DFT results

- Ag₂CaSn₂ (#12): DFT-r2SCAN unscreened plasma energy of free electrons 5.23 eV, least unscreened plasma energy over polarisations 4.90 eV, lowest plasmon 11.20 eV, sunlight absorbed by an opaque piece 46 %, daylight through a 10 nm film 35 %, width of hyperbolic range 0.00 eV